r2SCAN gives the (102) GaMg₂AgSe₄ surface (I4̄2m) an ionisation energy of 5.85 eV.

r2SCAN predicts that the (100) Ta₂AlO₆ surface (Cmmm) has an ionisation energy of 4.55 eV.

r2SCAN predicts that the (100) SnSrGeO₅ surface (C2/c) has an ionisation energy of 6.55 eV.

r2SCAN gives the (310) orthorhombic Bi₂SiO₅ surface (Cmc2₁) an ionisation energy of 6.09 eV.